| compound | functional | ΔEg(ZPR) at fixed lattice constants [meV] | phonon-induced band gap shift at 300 K excluding thermal expansion [meV] |
|---|---|---|---|
| antifluorite Li2Te | PBEsol's harmonic phonons | -133 | -210 |